formula & space group & method & Np–N nearest-neighbor distance [Å] & Sr–N nearest-neighbor distance [Å] \\
\hline
NpSr4N5 & #79 & r²SCAN & 2.08 & 2.57 \\